r²SCAN run on Co₃PtAl₄ (P4/mmm), substitutional rhodium on the cobalt site (site 3 of 3), 1 in 12 finished: DOS within ~0.4 eV of EF = 0.432 states/eV per atom
vdW-DF3-opt1 run on W6AgRh17 (C2) finished: DOS within ~0.4 eV of EF = 0.719 states/eV per atom
HISS run on La₃SnSb₂ (Immm) finished: DOS within ~0.4 eV of EF = 0.435 states/eV per atom
PBEsol run on Sr₂HfAlO₆ (Fm-3m), neutral aluminum monovacancy, 40-atom cell finished: DOS within ~0.4 eV of EF = 0.640 states/eV per atom
HISS run on TiMoS₂Se₂ (Pm), substitutional iodine on the sulfur site (site 3 of 4), 25% I finished: DOS within ~0.4 eV of EF = 0.392 states/eV per atom
PBEsol run on TiCo₂NiSi₂ (Pmn2₁) finished: DOS within ~0.4 eV of EF = 0.772 states/eV per atom, GH = 68.46 GPa, polycrystalline Young's modulus (Hill) = 184.9 GPa, Poisson's ratio (Hill) = 0.351, longitudinal wave velocity of the polycrystalline aggregate = 6.714 km/s, speed of sound (shear waves, polycrystal) = 3.218 km/s
HSE06 run on Sc₃Ni₈In (R3m) finished: DOS within ~0.4 eV of EF = 0.552 states/eV per atom
MS0 run on HfTi₂B₄ (Immm) finished: DOS within ~0.4 eV of EF = 0.329 states/eV per atom
PBEsol run on Sn₄S₅ (I4/m), neutral tin monovacancy, 36-atom cell finished: DOS within ~0.4 eV of EF = 0.375 states/eV per atom
HSE06 run on Rh₅Ge₂Si (Pbam), substitutional zinc on the silicon site, 1 in 4 finished: DOS within ~0.4 eV of EF = 0.392 states/eV per atom
HSE06 run on PbO₂ (Pnma) finished: DOS within ~0.4 eV of EF = 0.104 states/eV per atom
PBEsol run on V2CGe (R3m), neutral C vacancy, 28-atom cell finished: DOS within ~0.4 eV of EF = 0.627 states/eV per atom
r²SCAN run on ordered Zr₃In₀.₇₅Ga₀.₂₅ (P4/mmm), neutral antisite indium on the zirconium sublattice (site 2 of 5), 32-atom cell finished: DOS within ~0.4 eV of EF = 0.853 states/eV per atom
SCAN+rVV10 run on LiRaAgAs₂ (F222) finished: DOS within ~0.4 eV of EF = 0.187 states/eV per atom
r2SCAN+SOC run on Ta2PdAl3 (P63/mmc), neutral Al-on-Pd antisite, 36-atom cell finished: DOS within ~0.4 eV of EF = 0.327 states/eV per atom
PBEsol run on YCo₂Zn (R3m) finished: DOS within ~0.4 eV of EF = 0.982 states/eV per atom, near-EF spin polarization = -28.85 %, maximum local spin moment = 1.260 μ_B